Calculated properties

| crystal | symmetry | system | theory | true tensile stress (at 15% tensile strain) [GPa] | true tensile stress (at 17.5% tensile strain) [GPa] | true tensile stress (at 20% tensile strain) [GPa] | true tensile stress (at 22.5% tensile strain) [GPa] | true tensile stress (at 23.8% tensile strain) [GPa] | true tensile stress (at 25% tensile strain) [GPa] |
|---|---|---|---|---|---|---|---|---|---|
| cubic InP | F4̄3m | uniaxial tension along [111] superimposed on a constant hydrostatic pressure of 8 GPa, other stress components relaxed, stress and strain relative to the hydrostatic state | r2SCAN | 18.2 | 20.3 | 21.8 | 22.5 | 22.6 | 22.5 |